crystal & system & theory & remark & result \\
\hline
H$_3$O⁺-mediated Ge–Se bond hydrolysis in GeH$_2$(OH)–SeGeH$_3$ (GeSe cluster model) in aqueous solution & 3 additional explicit water molecules, 1 M etchant, associative mechanism & ωB97M-V/SMD//B3LYP-D4 & this method missed its lab check; the vibrations don't confirm a saddle; probably too high, as the hydronium must stay beside the bond & electronic energy of the second transition state relative to the separated reactants (Ge-O forms) 42.1 kJ/mol \\
the aqueous cleavage of the Ge-O bond of Ge(SiH3)3-OH (a cluster model of SiGe) by HF2⁻ & 3 further explicit waters, etchant at 1 mol/L, associative path & ωB97M-V/SMD//B3LYP-D4 & this method missed its lab check; no saddle was found, so a constrained structure stands in for it & electronic energy of the second transition state relative to the separated reactants (Ge-O breaks) -34.0 kJ/mol \\
the aqueous cleavage of the Sc-N bond of ScCl2(H2O)-NHSc(OH)2(H2O) (a cluster model of ScN) by HF with H3O⁺ & 3 further explicit waters, etchant at 1 mol/L, its parts already together, a path on which the metal first binds the new group & ωB97M-V/SMD//B3LYP-D4 & this method missed its lab check; no saddle was found, so a constrained structure stands in for it; a structure keeps a stray imaginary mode; includes the metal's uptake of water; the metal may hold too few waters; forms with a further bridge, which can be much lower, were left out & electronic energy of the second transition state relative to the separated reactants (Sc-N breaks) -218.4 kJ/mol \\
H$_2$O$_2$/F⁻ oxidation of the Ge-Ge bond in Ge(OH)$_3$-GeH$_3$, a cluster model of germanium, in water & 1 mol dm⁻³ preassociated etchant, 3 further water molecules treated explicitly, oxidation in more than one elementary step & ωB97M-V/SMD//B3LYP-D4 & this method missed its lab check; probably too high, as this functional overestimates saddles with a long O-O bond & electronic energy of the second transition state relative to the separated reactants (Ge-O forms, Ge-Ge breaks, O-O breaks and 2 H transfers) 68.9 kJ/mol \\